Computed values

Q: What does HSEsol+SOC give for Nb2TaVGe2 (Immm, orthorhombic) (on the lattice of Zr2TaVGe2)?
A: The density of states within about 0.2 eV of the Fermi level is 0.475 states/eV per atom.